First-principles data

When the (112̄0) facet of TiLi₂N₂ in P3̄m1, No. 164 (6.1 Å thick) is calculated with HSE, the E_vac − E_CBM is 1.60 eV.

We ran HISS+SOC on the (0 0 1) facet of AlBiO₃ in Pcca, No. 54 (19.6 Å thick) and found that its E_vac − E_CBM is 3.62 eV.